Computed values

According to r2SCAN+rVV10, one Pt atom on free-standing pristine monolayer h-BN, at 2% biaxial tension (remark: this method missed its lab check) has an E_bind at the most favourable binding site, free-atom reference, positive when bound of 1.85 eV, a relative energy of the permeation transition state (reference: isolated atom) of 3.81 eV, a relative energy of the deepest site (zero: Pt atom in its bulk) of 4.26 eV and an energy change on moving one Pt atom from the bulk to the transition state for crossing the sheet of 9.92 eV.